First-principles data

reaction H3PO4 + Al(OH)2(OAlCl2(H2O))(H2O) → P(O)(OH)2(OAlCl2(H2O)) + Al(OH)3(H2O) in aqueous solution, 1 M in pure H2O, no dissociation, no explicit solvent waters; ωB97M-V/SMD//B3LYP-D4 (remark: checked against only a few measurements); ΔG of reaction (25 °C): 8.0 kJ mol⁻¹; electronic energy change of the reaction: 12.3 kJ mol⁻¹
step [SiF3(SiH2BH3)]⁻ + H2O2 → [SiF3(OSiH2BH3)]⁻ + H2O in aqueous medium, 1 M in pure H2O, no dissociation, no explicit solvent waters; LC-ωPBE-D3(BJ)/SMD//B3LYP-D4 (remark: checked against only a few measurements); ΔG of reaction (25 °C): -515.6 kJ mol⁻¹
reaction producing Al(OH)2(NH2)(H2O) plus AlF3(H2O) from Al(OH)2(NHAlF2(H2O))(H2O) and HF in aqueous medium, 1 M in pure H2O, no dissociation, no explicit solvent waters; ωB97M-V/SMD//B3LYP-D4 (remark: checked against only a few measurements; the continuum hydrates HF too weakly); ΔG of reaction (25 °C): -82.9 kJ mol⁻¹; electronic energy change of the reaction: -71.7 kJ mol⁻¹
reaction of S(O)2(OH)(OOH) with SiH2(OH)(PH2) in water to give H2SO4 and SiH2(OH)(OPH2), 1 M in pure H2O, no dissociation, no explicit solvent waters; ωB97M-V/SMD//B3LYP-D4 (remark: checked against only a few measurements); ΔG of reaction (25 °C): -421.1 kJ mol⁻¹; electronic energy change of the reaction: -425.1 kJ mol⁻¹
the aqueous reaction HF + GeF(OH)2(GeH3) → GeH4 + GeF2(OH)2, undissociated molecules at 1 mol/L in pure water, no explicit solvent; ωB97M-V/C-PCM//B3LYP-D4 (remark: checked against only a few measurements); ΔG of reaction (25 °C): -21.0 kJ mol⁻¹
reaction of NH2OH with GeH(SiH3)3 in water to give GeH(ONH2)(SiH3)2 and SiH4, 1 M in pure H2O, no dissociation, no explicit solvent waters; ωB97M-V/SMD//B3LYP-D4 (remark: checked against only a few measurements); ΔG of reaction (25 °C): 10.7 kJ mol⁻¹; electronic energy change of the reaction: 18.0 kJ mol⁻¹
the aqueous reaction H2O + AlCl2(PH2)(H2O) → PH3 + AlCl2(OH)(H2O), undissociated molecules at 1 mol/L in pure water, no explicit solvent; ωB97M-V/SMD//B3LYP-D4 (remark: checked against only a few measurements); ΔG of reaction (25 °C): -90.6 kJ mol⁻¹; electronic energy change of the reaction: -73.3 kJ mol⁻¹
aqueous reaction between Hf(OH)3(OHfF2(OH)) and H3PO4 that yields P(O)(OH)2(OHfF2(OH)) plus Hf(OH)4, 1 M in pure H2O, no dissociation, no explicit solvent waters; PBE0-D3(BJ)/SMD//B3LYP-D4 (remark: checked against only a few measurements); ΔG of reaction (25 °C): -9.4 kJ mol⁻¹
aqueous reaction H3PO4 + [SiF3(OAl(OH)3)]⁻ → SiF3(OP(O)(OH)2) + [Al(OH)4]⁻, 1 M in pure H2O, no dissociation, no explicit solvent waters; ωB97M-V/SMD//B3LYP-D4 (remark: checked against only a few measurements); ΔG of reaction (25 °C): 65.9 kJ mol⁻¹; electronic energy change of the reaction: 68.8 kJ mol⁻¹
the aqueous reaction S(O)2(OH)(OOH) + GeH(OH)2(GeH3) → H2SO4 + GeH(OH)2(OGeH3), undissociated molecules at 1 mol/L in pure water, no explicit solvent; ωB97M-V/SMD//B3LYP-D4 (remark: checked against only a few measurements); ΔG of reaction (25 °C): -396.0 kJ mol⁻¹; electronic energy change of the reaction: -399.3 kJ mol⁻¹
reaction Si(OH)(CH3)2(OSi(OH)3) + H2O2 → Si(OH)(CH3)2(OOH) + Si(OH)4 in aqueous solution, 1 M in pure H2O, no dissociation, no explicit solvent waters; PBE0-D3(BJ)/SMD//B3LYP-D4 (remark: checked against only a few measurements); ΔG of reaction (25 °C): 20.9 kJ mol⁻¹
reaction of S(O)2(OH)(OOH) with SiH3(GeH3) in water to give H2SO4 and GeH2(OH)(SiH3), 1 M in pure H2O, no dissociation, no explicit solvent waters; PBE0-D3(BJ)/SMD//B3LYP-D4 (remark: checked against only a few measurements); ΔG of reaction (25 °C): -368.1 kJ mol⁻¹
the aqueous reaction HF + Ga(OH)2(NHGaF(OH)(H2O))(H2O) → Ga(OH)2(NH2)(H2O) + GaF2(OH)(H2O), undissociated molecules at 1 mol/L in pure water, no explicit solvent; PBE0-D3(BJ)/SMD//B3LYP-D4 (remark: checked against only a few measurements; the continuum hydrates HF too weakly); ΔG of reaction (25 °C): -31.8 kJ mol⁻¹
the aqueous reaction HOCl + [SiH2(OH)(BH3)]⁻ → HCl + [SiH2(OH)(OBH3)]⁻, undissociated molecules at 1 mol/L in pure water, no explicit solvent; DLPNO-CCSD(T)/CBS//B3LYP-D4 plus ωB97M-V/SMD solvation (remark: checked against only a few measurements; continuum solvation is poor at so high a charge); ΔG of reaction (25 °C): -398.6 kJ mol⁻¹
the aqueous reaction H2O + Sc(OH)2(NHScCl2(H2O))(H2O) → Sc(OH)2(NH2)(H2O) + ScCl2(OH)(H2O), undissociated molecules at 1 mol/L in pure water, no explicit solvent; ωB97M-V/C-PCM//B3LYP-D4 (remark: checked against only a few measurements); ΔG of reaction (25 °C): -49.7 kJ mol⁻¹
the aqueous reaction CH3C(O)OOH + SiF3(SbH2) → CH3COOH + SiF3(OSbH2), undissociated molecules at 1 mol/L in pure water, no explicit solvent; PBE0-D3(BJ)/SMD//B3LYP-D4 (remark: checked against only a few measurements); ΔG of reaction (25 °C): -413.7 kJ mol⁻¹
aqueous reaction H3PO4 + Ga(OH)2(NHGaCl2(H2O))(H2O) → P(O)(OH)2(OGaCl2(H2O)) + Ga(OH)2(NH2)(H2O), 1 M in pure H2O, no dissociation, no explicit solvent waters; ωB97M-V/SMD//B3LYP-D4 (remark: checked against only a few measurements); ΔG of reaction (25 °C): -31.1 kJ mol⁻¹; electronic energy change of the reaction: -26.9 kJ mol⁻¹
reaction of H2O2 with Si(OH)2(OSiH3)2 in water to give H2O and Si(OH)(OOH)(OSiH3)2, 1 M in pure H2O, no dissociation, no explicit solvent waters; PBE0-D3(BJ)/SMD//B3LYP-D4 (remark: checked against only a few measurements); ΔG of reaction (25 °C): 27.1 kJ mol⁻¹
reaction of S(O)2(OH)(OOH) with GeH2(SiH3)2 in water to give H2SO4 and GeH(OH)(SiH3)2, 1 M in pure H2O, no dissociation, no explicit solvent waters; PBE0-D3(BJ)/SMD//B3LYP-D4 (remark: checked against only a few measurements); ΔG of reaction (25 °C): -363.8 kJ mol⁻¹
the aqueous reaction SiF3(SiF3) + H2O → SiHF3 + SiF3(OH), undissociated molecules at 1 mol/L in pure water, no explicit solvent; ωB97M-V/SMD//B3LYP-D4 (remark: checked against only a few measurements); ΔG of reaction (25 °C): -155.3 kJ mol⁻¹; electronic energy change of the reaction: -138.2 kJ mol⁻¹
reaction of HOCl with SiH(SiH3)(OSiH3)2 in water to give HCl and SiH(OSiH3)3, 1 M in pure H2O, no dissociation, no explicit solvent waters; DLPNO-CCSD(T)/CBS//B3LYP-D4 plus ωB97M-V/SMD solvation (remark: checked against only a few measurements); ΔG of reaction (25 °C): -471.4 kJ mol⁻¹
reaction of SiF(OH)2(CH3) with NH2OH in water to give CH4 and SiF(OH)2(ONH2), 1 M in pure H2O, no dissociation, no explicit solvent waters; DLPNO-CCSD(T)/CBS//B3LYP-D4 plus ωB97M-V/SMD solvation (remark: checked against only a few measurements); ΔG of reaction (25 °C): -81.9 kJ mol⁻¹
the aqueous reaction H2O2 + Sn(OH)(CH3)2(OSn(OH)2(CH3)) → Sn(OH)(CH3)2(OOH) + Sn(OH)3(CH3), undissociated molecules at 1 mol/L in pure water, no explicit solvent; LC-ωPBE-D3(BJ)/SMD//B3LYP-D4 (remark: checked against only a few measurements); ΔG of reaction (25 °C): 2.9 kJ mol⁻¹
the aqueous reaction HBr + Cd(OH)(TeH)(H2O)2 → CdBr(OH)(H2O)2 + TeH2, undissociated molecules at 1 mol/L in pure water, no explicit solvent; PBE0-D3(BJ)/SMD//B3LYP-D4 (remark: checked against only a few measurements); ΔG of reaction (25 °C): -28.5 kJ mol⁻¹
aqueous reaction H2O + Ge(OH)(OGeOH) → Ge(OH)2 + Ge(OH)2, 1 M in pure H2O, no dissociation, no explicit solvent waters; ωB97M-V/SMD//B3LYP-D4 (remark: checked against only a few measurements); ΔG of reaction (25 °C): -6.4 kJ mol⁻¹; electronic energy change of the reaction: 5.4 kJ mol⁻¹
aqueous reaction H15FSi10 (SMILES F[Si]12[SiH2][SiH]3[SiH2][SiH]([SiH2][SiH]([SiH2]3)[SiH2]1)[SiH2]2) + NH2OH → H18FNOSi10 (SMILES NO[Si]1(F)[SiH2][SiH]2[SiH2][SiH]([SiH3])[SiH2][SiH]([SiH2]2)[SiH2]1), 1 M in pure H2O, no dissociation, no explicit solvent waters; LC-ωPBE-D3(BJ)/SMD//B3LYP-D4 (remark: checked against only a few measurements); ΔG of reaction (25 °C): -41.3 kJ mol⁻¹
reaction of HF with ZrF3(NH2) in water to give NH3 and ZrF4, 1 M in pure H2O, no dissociation, no explicit solvent waters; ωB97M-V/SMD//B3LYP-D4 (remark: checked against only a few measurements; the continuum hydrates HF too weakly); ΔG of reaction (25 °C): -114.7 kJ mol⁻¹; electronic energy change of the reaction: -117.9 kJ mol⁻¹
reaction of NH2OH with GeH(OH)2(GeH3) in water to give GeH(OH)2(ONH2) and GeH4, 1 M in pure H2O, no dissociation, no explicit solvent waters; ωB97M-V/SMD//B3LYP-D4 (remark: checked against only a few measurements); ΔG of reaction (25 °C): -9.8 kJ mol⁻¹; electronic energy change of the reaction: -3.0 kJ mol⁻¹
the aqueous reaction HF + SiH2(OH)(SiH3) → SiHF(OH)(SiH3) + H2, undissociated molecules at 1 mol/L in pure water, no explicit solvent; ωB97M-V/C-PCM//B3LYP-D4 (remark: checked against only a few measurements); ΔG of reaction (25 °C): -117.6 kJ mol⁻¹
reaction of NH2OH with SiH(OH)2(GeH3) in water to give SiH(OH)2(ONH2) and GeH4, 1 M in pure H2O, no dissociation, no explicit solvent waters; LC-ωPBE-D3(BJ)/SMD//B3LYP-D4 (remark: checked against only a few measurements); ΔG of reaction (25 °C): -89.2 kJ mol⁻¹
CH3COOH + SiF(NHSiH3)3 = SiF(NHSiH3)2(OC(O)(CH3)) + SiH3(NH2) (aqueous, forward reaction), 1 M in pure H2O, no dissociation, no explicit solvent waters; r2SCAN-D4/SMD//B3LYP-D4 (remark: checked against only a few measurements); ΔG of reaction (25 °C): -13.5 kJ mol⁻¹
reaction producing GaCl2(OOH)(H2O) plus Ga(OH)3(H2O) from Ga(OH)2(OGaCl2(H2O))(H2O) and H2O2 in aqueous medium, 1 M in pure H2O, no dissociation, no explicit solvent waters; PBE0-D3(BJ)/SMD//B3LYP-D4 (remark: checked against only a few measurements); ΔG of reaction (25 °C): 59.1 kJ mol⁻¹